Simulation summary

formula  symmetry  method  result
Na2SrNpF8  I-4m2  r2SCAN meta-GGA  magnetic moment at the Np site 2.64 μB
YbCmO4  R-3m  r2SCAN meta-GGA  magnetic moment at the Yb site -0.96 μB; μ_Cm 5.51 μB
KSn2VF8  P-1  r2SCAN+U+rVV10  magnetic moment at the V site 1.51 μB
Ti5MnRu6  Immm  r2SCAN meta-GGA  magnetic moment at the Mn site 3.73 μB